At the MACE-MPA-0 (machine-learned potential) level, MgCdHg₂S₄ (Cm) shows a bulk modulus B of 51 GPa.

At the PET-OMat-S (machine-learned potential) level, filled β-cristobalite-type CsTaN2 (Fd-3m) shows a bulk modulus B of 102 GPa.

At the PBEsol level, MgZn3Ge4O12 (C2) shows a bulk modulus B of 104 GPa.

At the PET-OMAD-S (machine-learned potential) level, HgCdSTe (P3m1) shows a bulk modulus B of 47 GPa.

At the PBEsol level, Sr₂AuSi (Amm2) shows a bulk modulus B of 43 GPa.

At the rVV10 level, SnWS₄ (Cm) shows a bulk modulus B of 34 GPa.

According to PET-OMat-S (machine-learned potential), In₂CrN₃ (C2/m) has a bulk modulus B of 177 GPa.

According to PET-OMat-S (machine-learned potential), IrRhCu₂ (P4mm) has a bulk modulus B of 194 GPa.

According to HSE06, MnCoPtAl (F4̄3m) has a bulk modulus B of 152 GPa.

According to PBEsol, RbSbTe₂ (R3̄m) has a bulk modulus B of 28 GPa.

According to AFQMC, cubic perovskite barium metasilicate has a bulk modulus B of 212 GPa.

At the PBEsol level, Rb₄H₄TeS₃ (Cm) shows a bulk modulus B of 17 GPa.

According to PET-OMat-S (machine-learned potential), AgInGeTe4 (I-4) has a bulk modulus B of 21 GPa.

According to rVV10, ZrSnSeTe₃ (P3m1) has a bulk modulus B of 28 GPa.

According to PBEsol, NaBHfO₄ (I4̄) has a bulk modulus B of 54 GPa.

At the HSE06 level, NiIr₃ (Pm3̄m) (remark: doubtful) shows a bulk modulus B of 313 GPa.

According to MACE-MPA-0 (machine-learned potential), Ga3Al2P4Sb (R3m) has a bulk modulus B of 76 GPa.

According to PBEsol, Si₂Se₃O (C2) has a bulk modulus B of 25 GPa.

At the PET-OMat-S (machine-learned potential) level, CaPdGa2Ge (I4mm) shows a bulk modulus B of 70 GPa.

According to PET-OMAD-S (machine-learned potential), MgZnSi₂Sb₄ (I4̄) has a bulk modulus B of 50 GPa.

At the PBEsol level, TaMo5Rh2 (P-4m2) shows a bulk modulus B of 274 GPa.

At the HSE06 level, Ti4AlC2S (P-6m2) shows a bulk modulus B of 170 GPa.

At the PET-OMAD-S (machine-learned potential) level, Cs₃Br₂Cl (Cmcm) shows a bulk modulus B of 13 GPa.

At the GAM level, CaInO₆I (P312) shows a bulk modulus B of 87 GPa.